DFT results

ZnSiN2 (space group R-3m) | DFT-PBEsol | bulk modulus B 251 GPa
BaNiZnF6 (space group P312) | WC | largest single-site spin moment (m_max) 1.661 Bohr magnetons
Be2ZnHgS4 (space group P-42m), -1% biaxial strain parallel to (001) | DFT-r2SCAN | lattice strain Δd/d0 of the (001) planes 1.030 %
ordered GeS0.5Te0.5 (space group R3m) | rVV10 (remark: without LO-TO splitting) | highest optical phonon frequency at Γ 216 cm-1
delafossite ScCuO2 (space group R-3m), +1.5% biaxial strain parallel to (11-20) | MACE-MPA-0 (machine-learned potential) | total energy per atom referenced to zero strain 5.260 meV per atom | ⟨σ∥⟩ (tension positive) 4.218 GPa
PdAuNiSn2 (space group P3m1), -0.5% biaxial strain parallel to (10-10) | SCAN | theoretical energy band gap 0.0 eV
YTaAs (space group I4/mmm) | HSE12 | theoretical energy band gap 0.0 eV
AlBNP (space group P3m1), at 5 GPa | DFT-HSE06 | theoretical smallest direct gap 2.380 eV
TiWNi2Zn2 (space group P-3m1) | DFT-PBEsol | minimum optical phonon frequency ω_min at the Γ point (imaginary modes negative) 93.80 cm-1 | phonon contribution to the basal-plane electrical resistivity at 300 K 37.21 uOhm cm | phonon-limited electrical resistivity ρc at 300 K 17.43 uOhm cm | λe-ph 0.297 | electron MFP at 300 K 5.942 nm
spinel MgV2O4, +2% biaxial strain parallel to (001) | PBEsol+SOC (remark: not the ground state) | total magnetic moment per atom 0.6 μB/atom
AgAsSnS4 (space group Imma) | DFT-PBEsol (remark: doubtful: the gap is so narrow that the bands may be inverted) | electron effective mass 0.45 m_e
LuTlS2 (space group R-3m) | DFT-r2SCAN | volume 25 A^3/atom
ZnPbAsSb (space group Cc) | SG4 | E_f 0.1 eV atom⁻¹
Au2Ga2SeS3 (space group Cm) | DFT-HSE06 (remark: without LO-TO splitting) | highest optical phonon frequency at Γ 372 cm-1
CaMgSe2 (space group R-3m) | HSE06+BSE | refractive index at λ = 589 nm from the Bethe–Salpeter equation 2.603
TaPO5 (space group P4/nmm), at a pressure of 5 GPa | DFT-HSE06 | theoretical smallest direct gap 5.966 eV